DFT results

Calculations on a (101) slab of CrCuAl [P4/nmm, No. 129] (8.3 Å film) with HSE12s yield a theoretical bandgap of 0.0 eV.
With GGA-PBEsol, we obtain for TaW2Mo [Imm2] a bulk modulus of 284 GPa.